First-principles data

Co2Al5 [P63/mmc], Fe substituting for Co (6-fold site), 1 in 8; PBEsol; density of states within about 0.4 eV of the Fermi level 0.383 states/eV per atom
L12 Cu3Au [No. 221], Fe dopant on a Cu site (FeCu), 1 of 24 replaced; r²SCAN+rVV10; density of states within about 0.4 eV of the Fermi level 0.318 states/eV per atom; spin polarisation near the Fermi level -10.97 %; net spin moment of the cell 3.038 μB; largest spin moment on one atom 3.140 μB
Cu3Au-type Cu3Pd, Mo dopant on a Pd site (MoPd), x_Mo = 25%; r2SCAN; density of states within about 0.4 eV of the Fermi level 0.594 states/eV per atom
rhombohedral AlCr3Hf2 [No. 166], Ge dopant on an Al site (GeAl), 1 of 4 replaced; AM05; density of states within about 0.4 eV of the Fermi level 1.101 states/eV per atom
monoclinic MoTaS3Te [No. 10], Sb dopant on a Mo site (SbMo), 1 of 4 replaced; rVV10; density of states within about 0.4 eV of the Fermi level 0.506 states/eV per atom
Y3NbRu4 [P4/mmm], neutral Ru vacancy (9-fold site), 32-atom cell; HSEsol; density of states within about 0.4 eV of the Fermi level 0.432 states/eV per atom
Hf2Zr5C7 [R-3m]; OFR2; density of states within about 0.4 eV of the Fermi level 0.152 states/eV per atom
monoclinic Sn5Te6 [No. 12]; rev-vdW-DF2; density of states within about 0.4 eV of the Fermi level 0.521 states/eV per atom
AlTi2C MAX phase; LDA; density of states within about 0.4 eV of the Fermi level 0.414 states/eV per atom
Nb2MoVS8 [P-6m2], Br substituting for S (site 2 of 4), 1 in 24; r²SCAN+D3(BJ)-ATM; density of states within about 0.4 eV of the Fermi level 0.400 states/eV per atom; spin polarisation near the Fermi level -25.76 %; net spin moment of the cell 7.013 μB; largest spin moment on one atom 1.023 μB
delafossite CoPdO2 [No. 166], B dopant on a Co site (BCo), 1 of 7 replaced; r²SCAN+rVV10; density of states within about 0.4 eV of the Fermi level 0.194 states/eV per atom
trigonal ZnCo2ScGe2 [No. 164], Ni dopant on a Co site (NiCo), 1 of 12 replaced; HSE06; density of states within about 0.4 eV of the Fermi level 0.422 states/eV per atom
tetragonal Al4CoMn3 [No. 123]; r²SCAN+rVV10; density of states within about 0.4 eV of the Fermi level 0.462 states/eV per atom; spin polarisation near the Fermi level -33.04 %; largest spin moment on one atom 2.871 μB
hexagonal NiBa2Si3 [No. 189], Sb dopant on a Si site (SbSi) (site 1 of 2), 1 of 18 replaced; r2SCAN; density of states within about 0.4 eV of the Fermi level 0.343 states/eV per atom
Zr6IrSn2 [P-62m], Pb substituting for Sn, 1 in 6; MVS; density of states within about 0.4 eV of the Fermi level 0.840 states/eV per atom
Ti5Si [Cmmm], Mn substituting for Ti (site 1 of 3), 1 in 30; r2SCAN; density of states within about 0.4 eV of the Fermi level 1.209 states/eV per atom
monoclinic MoNb10 [No. 12], neutral Nb vacancy (VNb) (site 2 of 5), 33-atom host supercell; HSE03; density of states within about 0.4 eV of the Fermi level 1.114 states/eV per atom
rhombohedral FeV3Ti2 [No. 166], Nb dopant on a Ti site (Nb_{Ti}), x_Nb = 25%; HSE12; density of states within about 0.4 eV of the Fermi level 0.372 states/eV per atom
LaTi2Rh2 [I4/mmm], neutral Ti-on-La antisite, 25-atom cell; PBEsol (remark: doubtful: a missing or small moment may come from starting with too little spin, or none); density of states within about 0.4 eV of the Fermi level 0.984 states/eV per atom
hexagonal Al3IrY2 [No. 194], Sc dopant on an Y site (ScY), 1 of 12 replaced; HSE06; density of states within about 0.4 eV of the Fermi level 0.291 states/eV per atom
trigonal Cu2LaSrAs2 [No. 164]; r²SCAN+SOC; density of states within about 0.4 eV of the Fermi level 0.312 states/eV per atom
V4Ni2Pd [Cmmm]; mBEEF; density of states within about 0.4 eV of the Fermi level 1.054 states/eV per atom
Ti4N5 [I4/m], W substituting for Ti, 1 in 16; r2SCAN; density of states within about 0.4 eV of the Fermi level 0.258 states/eV per atom
tetragonal La4CaTe5 [No. 87], neutral Te interstitial (Te_{i}), 30-atom host supercell; r2SCAN; density of states within about 0.4 eV of the Fermi level 0.523 states/eV per atom
tetragonal Pd6Y2B [No. 123]; r²SCAN+SOC; density of states within about 0.4 eV of the Fermi level 0.351 states/eV per atom
rhombohedral Co3ZrB2 [No. 166], Ti dopant on a Zr site (TiZr) (site 1 of 2), 1 of 6 replaced; OFR2; density of states within about 0.4 eV of the Fermi level 0.560 states/eV per atom
orthorhombic TaMo2TiSe8 [No. 25]; rVV10; density of states within about 0.4 eV of the Fermi level 0.621 states/eV per atom
La9Ru4In5 [I4/mmm]; vdW-DF-C09; density of states within about 0.4 eV of the Fermi level 0.773 states/eV per atom
tetragonal CuNb4Si [No. 124], Ag dopant on a Cu site (AgCu), 1 of 8 replaced; HSE06; density of states within about 0.4 eV of the Fermi level 0.662 states/eV per atom
rhombohedral Sn3Au2Pt [No. 167], Ge dopant on a Sn site (GeSn), 1 of 12 replaced; SOGGA; density of states within about 0.4 eV of the Fermi level 0.377 states/eV per atom
tetragonal AuMnLa2N [No. 123], neutral La vacancy (VLa), 30-atom host supercell; PBEsol (remark: doubtful); density of states within about 0.4 eV of the Fermi level 0.754 states/eV per atom; spin polarisation near the Fermi level -6.24 %; net spin moment of the cell 5.179 μB; largest spin moment on one atom 2.119 μB
hexagonal Sn4Rh6La [No. 187], Pb dopant on a Sn site (PbSn) (9-fold site), 1 of 12 replaced; HSE06; density of states within about 0.4 eV of the Fermi level 0.321 states/eV per atom